With GGA-PBE, we obtain for a CuPt-ordered Ga$_{0.5}$Al$_{0.5}$As(11$\bar{2}$0) slab (6.1 Å film) an average distance from each atom to its closest neighbor of 2.475 Å, a height difference between the highest and lowest nuclei in the film of 4.554 Å and a minimum distance between any two atoms of 2.457 Å.

With GGA-PBE, we obtain for the (010) surface of TiNbSi4 [Amm2] (7.1 Å film) an average distance from each atom to its closest neighbor of 2.476 Å, a height difference between the highest and lowest nuclei in the film of 5.857 Å and a minimum distance between any two atoms of 2.362 Å.

With PBE+D3(BJ), we obtain for a free-standing 2D crystal of HfSe$_6$Zr$_2$ [R$\bar{3}$] (2 layers) an average distance from each atom to its closest neighbor of 2.673 Å, a thickness between the outermost atoms of 9.263 Å and an average layer spacing d$_{avg}$ of 6.075 Å.

With r²SCAN, we obtain for an InLi(110) slab [Pm$\bar{3}$m] (9.4 Å film) an average distance from each atom to its closest neighbor of 2.972 Å, a height difference between the highest and lowest nuclei in the film of 8.141 Å and a minimum distance between any two atoms of 2.965 Å.